First-principles data

rutile-structured TiO₂ with 1 magnesium substituted for titanium and 1 missing oxygen atom per 8 formula units (lowest arrangement found, (110) film at -2% biaxial strain, space group Cm, the ideal rutile cell's axes a ≤ b) was studied in r²SCAN+rVV10 (remark: not checked against measurements; for one orientation of the dopants; undoped rutile TiO2 comes out much too soft; includes local shifts around the defects), where its mean Ti polar displacement along the a axis equals 0.010 Å, its average polar displacement of Ti along b equals 0.010 Å and its mean Ti polar displacement ⟨u_c⟩ equals 0.088 Å.
Within transition-state theory on optB88-vdW//r²SCAN+rVV10, the reaction O-H* + InMe3 → O-InMe2* + CH4 (InMe3 = trimethylindium) on amorphous HfO2 with 6.7 OH per nm² (1.19 nm² cell, gas at 10 Pa) (remark: r2SCAN+rVV10 missed its lab check on sticking probabilities; one patch of a glass that a learned potential made) is found to have a log₁₀ of the net reaction rate per surface site (s⁻¹) at 150 °C, side reactions ignored of 4.3, a log₁₀ of the net reaction rate per surface site (s⁻¹) at 250 °C, side reactions ignored of 4.2, a log₁₀ of the net reaction rate per surface site (s⁻¹) at 350 °C, side reactions ignored of 4.0 and a log₁₀ of the net reaction rate per surface site (s⁻¹) at 450 °C, side reactions ignored of 3.5.
Sc segregant at the Σ3 (112)[11̄0] STGB in bcc Mo (one solute atom per 0.73 nm²) was studied in r²SCAN (remark: this method missed its lab check), where its E_seg at the most favorable segregation site, relative to a substitutional site in bulk Mo (negative if bound) equals 0.00 eV.
Within PBEsol ΔSCF on HSE06 geometries, an O atom (bonded to 2 Si at 1.61 to 1.62 Å with an angle of 165°; 2.9 Å from the defect's centre; 2.5 Å into the amorphous SiO2 from the interface at the Si face (0001) of 4H-SiC) at a Si dangling bond (backed by three C) with added F (charge 0; 0.1 Å into the 4H-SiC from the interface at the Si face (0001) of 4H-SiC) in a stack of 4H-SiC slab with SiO₂-covered polar surfaces (remark: atoms' shifts narrowly missed their lab check; one small model of the interface) is found to have an O 1s binding energy shift relative to the average inside the defect-free amorphous SiO₂ of -0.32 eV, an initial-state part of ΔE_B(O 1s) w.r.t. the mean E_B of interior sites in amorphous SiO₂ with the defect absent of -0.16 eV and a final-state contribution to the O 1s core-level shift relative to the mean line inside defect-free amorphous SiO₂ of -0.16 eV.
A surface O atom (bonded to Si, and to C of the adsorbate; 0.4 Å below the adsorbate-free surface's top heavy atom) beside reacted CF2 (inserted into a surface Si-O bond) on amorphous SiO2 with 4.1 OH per nm² (coverage 0.69 per nm²) was studied in r²SCAN ΔSCF on r²SCAN+rVV10 geometries (remark: its lab check passed, but had no case like this; one small patch, and a learned potential made the glass; the surface is metastable, as it has a lower form; other products may be lower), where its O 1s XPS binding energy referred to the vacuum level of the surface before adsorption and calibrated to a single measured peak equals 538.69 eV, its ΔE_B(O 1s) relative to the substrate line equals 0.49 eV, its O 1s initial-state shift vs. the substrate line equals 0.26 eV and its final-state term of ΔE_B(O 1s) relative to the substrate peak equals 0.23 eV.
Within PBE0-D3(BJ), gaseous ZnMe(iPr) is found to have an electric dipole moment of 0.17 D, an E(HOMO) of -6.54 eV, a computed HOMO-LUMO separation of 6.22 eV, a ZPE of 335.4 kJ mol⁻¹, a standard molar entropy S°_m(298 K) of 373 J/(mol K) and a strongest IR band position (harmonic) of 3003 cm⁻¹.
H in an interstitial position (Hᵢ) in 4H-SiC (net spin 0 μB at charge +1 and 1 μB at charge 0) was studied in r²SCAN (remark: one charge is never the lowest (negative U)), where its ΔQ (+1/0) equals 1.72 amu^½ Å and its maximum ionic displacement between the +1 and 0 charge states equals 1.22 Å.
Within rev-vdW-DF2, the reaction CHCHCHCHCCHC* + O* → CCHCHCHCCHC* + OH* on Ru(10-11) (remark: not checked against measurements) is found to have a ΔE_rxn (species adsorbed separately) of -0.08 eV.